Simulation summary

1. CuMnPt3 [#63]: r2SCAN with spin–orbit coupling magnetocrystalline anisotropy constant 2.19 MJ/m³, magnetocrystalline energy 0.97 meV per magnetic atom
2. PtTe [#63]: DFT (r2SCAN) visible light transmittance of a 10 nm film 31 %
3. CoPdRh6 [#12]: r2SCAN with spin–orbit coupling magnetocrystalline anisotropy constant 0.33 MJ/m³
4. Cl6HgKSc [#163]: r2SCAN+rVV10 main component V_zz of the EFG tensor at Hg 2.33 ×10²¹ V/m², Hg quadrupolar asymmetry parameter η_Q 0.00